Computed values

HSE06 run on Si3GeO8 (space group P2) (remark: doubtful: it includes the strain energy of another functional's geometry) finished: energy of mixing from GeO2 and SiO2 in the Pbcn structure = 13.68 meV/atom
HSE06 run on SiGe3O8 (space group No. 3) (remark: doubtful: it includes the strain energy of another functional's geometry) finished: energy of mixing from GeO2 and SiO2 in the Pbcn structure = 12.36 meV/atom